DFT results

crystal  space group  method  smallest first-neighbour distance of scandium [Å]  maximum distance from Sc to its first-shell neighbors [Å]
YSc2AlN4  Cm, #8  DFT-PBEsol  2.168  2.459